Simulation summary

Crystal, Space group, Case, Functional, Remark, Result
diffusion of the pair of substitutional Sb and a vacancy on Si sites along the (112)[1-10] symmetric tilt grain boundary in C11b WSi2, -, -, PBEsol, not checked against measurements, "activation energy for migration along [1-10] 3.22 eV; activation energy for migration along [11-1] 4.41 eV; lowest-direction migration energy relative to bulk 2.16 eV; migration barrier in the easiest direction minus the bulk's, plus the segregation energy -1.05 eV"
amorphous 1:2:1 indium-gallium-zinc oxide, -, "O atom (bonded to 2 Ga and 1 Zn at 1.84 to 2.33 Å), pristine structure from quench run 7", r2SCAN, such values missed their lab check; a learned potential made the glass, ¹⁷O C_Q 5.06 MHz; quadrupole asymmetry parameter η 0.57
"Al(C2H5)I2 adsorbate on D0₂₃-type ZrAl3(110), Al termination", -, -, rev-vdW-DF2, "some starts fell apart, so it may be short-lived", "minimum adsorbate–surface Al–Zr distance 2.89 Å; shortest Al_ads–Al_surf distance 3.01 Å; minimum adsorbate–surface I–Al distance 2.69 Å; d(Al–C) in the adsorbate 2.00 Å; C–C bond length in the adsorbate 1.53 Å; r_max(Al–I), adsorbate-internal bonds 2.98 Å"
ordered Hf0.5Zr0.5O2, P-1, "Rh dopant on a Zr site (RhZr), ordered phase of the alloy", HSE06, this charge state isn't settled, "shortest Rh–O bond length, q = -1 1.97 Å; distance of the Rh atom from the lattice site, charge -1 0.29 Å; shortest Rh–O bond length, q = -2 2.00 Å; distance of the Rh atom from the lattice site, charge -2 0.33 Å; shortest Rh–O bond length, q = -3 1.99 Å; distance of the Rh atom from the lattice site, charge -3 0.91 Å"
"P42/nmc tetragonal HfO2, La on 6.25% of cation sites, compensating O vacancies on 1.56% of O sites", -, "polar-phase (111) in-plane lattice, ε_∥ = -1%, this phase in its lowest-energy epitaxial orientation, single quasirandom Hf30La2O63 supercell", r2SCAN+rVV10, "this method missed its lab check; the tetragonal cell is distorted, and is tetragonal only on average", energy above the polar Pca2_1 film 27.4 meV per formula unit
the reaction SiH3N(CH3)2* → SiH2N(CH3)2* + H* on Si-terminated Mo3Si(110) precovered with 3.7 N(CH3)2 per nm², -, 1.35 nm² cell, optB88-vdW//rev-vdW-DF2, "the same calculation in rev-vdW-DF2 missed its lab check on clean surfaces' barriers; the layer rearranges into a higher form than its reference, and a lower one may exist; the search may have missed a lower arrangement of the layer; any barrier to entering the layer is left out", saddle-point energy with respect to the gaseous reactant -1.18 eV
SiH adsorbed on Si/Ti-terminated Ti5Si3(0001), -, -, rev-vdW-DF2, the program warned about an electronic state, "q_ads (Bader) -0.73 e; work-function difference between the surface with and without the adsorbate, one adsorbate per 1.44 nm² 0.08 eV; top harmonic vibrational frequency of the adsorbed species 1745 cm⁻¹"
isolated Ti adatom at the A-type step (square microfacet) of Pt(111), -, -, transition-state theory on r2SCAN+rVV10 with PBEsol's prefactor, this method missed its lab check on barriers; the slab's magnetism may be an artefact, "intralayer hop rate per path on the terrace, 25 °C 1.4e+09 s⁻¹; intralayer hop rate per path on the terrace, 100 °C 6.9e+09 s⁻¹; intralayer hop rate per path on the terrace, 250 °C 4.3e+10 s⁻¹; intralayer hop rate per path on the terrace, 400 °C 1.2e+11 s⁻¹"
ZnS, P6_3mc, wurtzite-type crystal structure, r2SCAN, -, Bader charge of S on the site beside 4 Zn -0.95 e; Bader charge of Zn on the site beside 4 S 0.95 e
a shorted capacitor of polar (Pca21) Hf0.5Zr0.5O2 (001) between HfN(110) electrodes, -, "8 cation planes thick, ordered alloy, rock-salt HfN strained to fit the film, abrupt single-domain model, polarization counted from cubic fluorite", r2SCAN+rVV10, not checked against measurements; the electrode is strained by up to 5.1%, "out-of-plane zero-field polarization of the structure at the film center, relative to cubic fluorite 50.5 μC cm⁻²; displacement field D in the middle of the film 49.0 μC cm⁻²; out-of-plane strain at the film center relative to bulk with the same in-plane lattice parameters 0.2 %"
"siloxane-bridged α-quartz SiO2(0001), bare", -, "Cl atom (bonded to Al) of intact adsorbed AlMe2Cl, adsorbate coverage of 0.70 per nm²", r2SCAN ΔSCF on r2SCAN+rVV10 geometries, "its lab check passed, but had no case like this", "Cl 2p3/2 binding energy (referenced to the vacuum level of the adsorbate-free surface, calibrated to one measured line) 204.01 eV"
interstitial Cl in amorphous InGaZnO4 of low density (4.75 g/cm³), -, "Fermi level at the conduction band minimum, against ½Cl2", HISS, a learned potential made the glass; not checked against measurements, SD of E_form over sites (charge state -1) 0.27 eV
amorphous In-Ga-Zn oxide (In:Ga:Zn = 3:1:1), -, "O atom (neighbours In at 2.13 Å (which has 5 O), In at 2.13 Å (6 O), In at 2.14 Å (6 O), In at 2.35 Å (5 O)), defect-free, quenched sample 8, 1 eV broadening, energy scale calibrated to ZnO's measured peak", r2SCAN with half a core hole, such values missed their lab check; a learned potential made the glass, "leading-edge position of the O K-edge XAS at σ_abs = 0.25 Mb 531.64 eV; centroid energy of the O K-edge absorption spectrum between 528 and 548 eV 538.38 eV; E_peak (O K-edge XAS, peak 1 of 3) 533.3 eV; O K-edge XAS peak position (peak 2 of 3) 538.4 eV; O K-edge XANES peak position (peak 3 of 3) 539.8 eV"
amorphous 2:3:1 indium-gallium-zinc oxide, -, "O atom (bonded to 3 Ga; 2.98 Å from the defect) at an O vacancy (charge 0; the missing O was bonded to 1 In and 2 Ga; nearest metals Ga at 1.7 Å, Ga at 1.8 Å, In at 2.6 Å, In at 3.2 Å and Zn at 3.5 Å)", HSE06 on r2SCAN geometries, such values missed their lab check; a learned potential made the glass, ¹⁷O C_Q 4.63 MHz
gas-phase abstraction WH2Cp2 + CF3 → WHCp2 + CHF3, -, -, PW6B95-D3(BJ)//ωB97X-D3(BJ), the same calculation in ωB97M-V missed its lab check on transition metals' reaction enthalpies; strong spin-orbit coupling is left out, H(products) − H(reactants) at 298 K -130.3 kJ mol⁻¹
interfacial Ti in the Ir(111)/N-TiN(111) coincidence interface (N-terminated TiN), -, "Γ = 1/1.02 atoms/nm², 16:13 interface supercell, twisted by 13.9°, TiN lattice strained 0.8% and 0.8%", PBEsol, "the same calculation in r2SCAN missed its lab check; an idealized interface, with no sites tried inside the TiN", "free-surface minus interface segregation energy per solute atom (Rice-Wang, negative = embrittling), with the solute on the Ir fracture surface 0.69 eV"
bare (111) surface of cubic bixbyite In2O3, -, "N atom (bonded to 2 C and Hf, and to In of the surface; one of 2 alike) of intact adsorbed Hf(NMe2)4, adsorbate coverage of 0.56 per nm²", r2SCAN on r2SCAN+rVV10 geometries, -, "ground-state Bader charge of N -1.27 e; Q_Bader of N (final state, incl. core-hole charge) -1.21 e; ΔN_Bader of the adsorbate (core-hole state minus ground state, overestimates charge transfer) 0.23; full span of initial-state N 1s XPS shifts within the set of like atoms (highest − lowest) 0.07 eV"
"Si(111)-(2×2) in the adatom/rest-atom reconstruction, adsorbate-free", -, "etch step CF3I(g) → CF3 (on 1 Si) + I (on 1 Si) (CF3I breaking its C-I bond), 1.54 nm² supercell", RPBE//r2SCAN+rVV10, not checked against measurements, E_ads of the reactant prior to reaction (more negative = stronger binding) -0.18 eV; reaction energy from the separated reactants to the product -2.41 eV
"(1-102) face of alpha-phase Al2O3, hydroxylated to 4.1 terminally bound and 4.1 bridge-bonded OH per nm²", -, "Cl atom (bonded to Hf, and to Al of the surface; accepting an H bond from O; one of 2 alike) of intact adsorbed HfCl4, adsorbate coverage of 0.82 per nm²", r2SCAN ΔSCF on r2SCAN+rVV10 geometries, "its lab check passed, but had no case like this; a bond of the surface opens", "Cl 2p3/2 binding energy (referenced to the vacuum level of the adsorbate-free surface, calibrated to one measured line) 203.64 eV"
monoclinic ZrO2, P21/c, "Ga on Zr's site next to Ta on Zr's site, charge -1, spin 1/2, about C1 symmetry, nucleus: O with 1 Ta at 2.03 Å and 2 Zr at 2.09 to 2.12 Å, 2.03 Å from the atom with the most spin", DD-PBE0 on HSE06 geometries, -, isotropic part of the ¹⁷O hyperfine tensor 3.65 MHz; anisotropic ¹⁷O hyperfine coupling constant b (A∥ = a + 2b) -3.97 MHz; ¹⁷O nuclear quadrupole coupling e²Qq/h 2.38 MHz; spin density integrated over the atom's Voronoi cell 0.045 electrons
"CH3N(CH2)CHC(CH2)O* on NiSi(010) (Ni/Si termination, cell with b < a < c)", -, -, rev-vdW-DF2, this method missed its lab check, "formation energy referenced to gas-phase CH4, H2O, NH3 and H2 3.44 eV"
wurtzite BeO, P63mc, "Ge migration by the interstitial mechanism, path: the lowest for long-range travel within one plane, charge 0", PBEsol, a rival form or path lies close; not checked against measurements, "migration volume (positive if pressure raises the barrier) 3.5 Å^3; dE_m/dε for in-plane biaxial strain, (001) plane (ε > 0 in tension) -278 meV/%; minimum strain derivative of the migration barrier over orientations, uniaxial stress along [100] (tensile strain positive) -128 meV/%; max. dE_m/dε over orientations (uniaxial stress ∥ [100], tensile ε > 0) -91 meV/%"
single Ta adatom on the Mo(211) surface, -, -, r2SCAN+rVV10, the slab's magnetism may be an artefact, adatom–surface-atom exchange energy -0.328 eV
a-In-Zn-O (cation ratio In:Zn = 5:1), -, "O atom (bonded to 4 In; 3.75 Å from the defect) at an O vacancy with one H 3.4 Å away (charge -1; as H on metal; the missing O was bonded to 3 In and 1 Zn; the metals nearest to the vacant site are In at 1.7 Å, In at 2.0 Å, In at 2.4 Å, In at 2.5 Å and Zn at 3.7 Å)", HSE06 on r2SCAN geometries, "such values missed their lab check; a learned potential made the glass; the structure isn't a minimum in HSE06; it may ionize in a larger cell; metals trap two of the electrons, and in HSE06 such forms are almost never as stable as charge +1", ¹⁷O C_Q 2.38 MHz
a-Ga-Zn-O (cation ratio Ga:Zn = 1:2), -, "O atom (bonded to 4 Zn; 2.97 Å from the defect) at interstitial H (charge -1; as H on metal; nearest metals Zn at 1.6 Å, Zn at 1.7 Å, Ga at 2.7 Å, Zn at 3.0 Å and Ga at 3.5 Å)", r2SCAN, "not checked against measurements; a learned potential made the glass; usually not the lowest form at this charge; includes a lasting rearrangement of the glass; without the cell's charged background, about 0.2 eV higher per unit of positive charge; with the core hole its sign may differ", "ΔE_B(O 1s, initial state) with respect to the pristine-film O average -0.07 eV; initial-state O 1s core-level binding energy shift relative to the same atom in the defect-free structure 0.16 eV"
"aqueous cleavage of the Si-H bond of Si(OH)-H on an edge of a ten-atom cage cut from silicon and capped with H, as on a (100) face (a cluster model of silicon) by HF with H3O⁺", -, "with 3 extra water molecules treated explicitly, 1 mol L⁻¹ preassembled etchant, via an associative pathway", ωB97M-V/SMD//B3LYP-D4, this method missed its lab check; the change with temperature is unreliable, "Gibbs free energy barrier at 80 °C (largest rise from the reactants or any preceding minimum) 83.2 kJ mol⁻¹; log₁₀(k_TST/s⁻¹) per bond (80 °C, [preassociated etchant] = 1 M) 0.6"
monoclinic HfO2, P2_1/c, "Y dopant on a Hf site adjacent to H at an interstitial site (Y_Hf–H_i), charge +1, spin 1/2, about C1 symmetry, nucleus: Hf with 7 O at 2.04 to 2.23 Å, 2.14 Å from the atom with the most spin", PBEsol on HSE06 geometries, -, spin density integrated over the atom's Voronoi cell -0.010 electrons
cubic Y2O3, -, "F dopant on an O site adjacent to a Si dopant on an Y site (FO–SiY), charge +2, on the Y site with 6 O at 2.25 to 2.33 Å, atom: O with 1 Si at 1.69 Å and 3 Y at 2.42 to 2.54 Å, 1.7 Å from the defect", PBEsol ΔSCF on r2SCAN geometries, such values missed their lab check, change in oxygen 1s binding energy from its perfect-crystal value 1.61 eV
cubic BN, -, "Ca dopant on a B site (CaB), chemical potentials referenced to the elemental phases", r2SCAN with HSE06 band edges, not converged with the cell's size; not checked against measurements, defect formation energy at mid-gap 10.20 eV; lowest-formation-energy charge state at midgap -1 e
amorphous 1:4:1 indium-gallium-zinc oxide, -, "Ga atom (with a share of the trapped electrons; neighbours O at 1.89, 1.89 and 1.99 Å; nearest metal Ga at 2.43 Å; 1.57 Å from the defect) at an O vacancy (charge 0; the missing O was bonded to 3 Ga; nearest metals Ga at 1.5 Å, Ga at 1.6 Å, Ga at 2.6 Å, Ga at 3.5 Å and Zn at 3.5 Å)", r2SCAN, a learned potential made the glass, excess s-electron population in the atomic sphere over that of the same atom in the absence of the defect 0.09
zircon (ZrSiO4), -, Ru at an interstitial site (Ru_i), DD-RSH-CAM, a lower state may be missing; less sure for a partly filled d or f shell; an unsure finite-size correction; the carriers may be the host's own; a charge may not be stable; this method missed its lab check, trap level E_t − E_v (4+/5+) 1.02 eV; trap depth E_c − E_t (4+/5+) 6.98 eV
CoSi2, Fm-3m, Sc dopant on a Co site (ScCo), optB86b-vdW on r2SCAN geometries, not checked against measurements, solution energy of Sc relative to bulk Sc and bulk Co 2.97 eV